TaN (tantalum(III) nitride) (P6̄m2, no. 187), V_N–Br complex by r²SCAN+rVV10 on rescaled r²SCAN geometries (remark: not checked against measurements; the small cell strains the interstitial, raising its energy) → log10 of the vacancy concentration per host atom required to trap 50% of the Br at 100 °C -116.7, log10 of the vacancy concentration per host atom required to trap 50% of the Br at 400 °C -64.5, log10 of the vacancy concentration per host atom required to trap 50% of the Br at 800 °C -40.3
Ni3Al (Pm-3m), Br trapped at a vacancy of Ni by r²SCAN+rVV10 on rescaled r²SCAN geometries (remark: not checked against measurements; run without spin, though r2SCAN would give the crystal moments; the small cell strains the interstitial, raising its energy) → log10 of the vacancy concentration per host atom required to trap 50% of the Br at 100 °C -65.6, log10 of the vacancy concentration per host atom required to trap 50% of the Br at 400 °C -36.8, log10 of the vacancy concentration per host atom required to trap 50% of the Br at 800 °C -23.4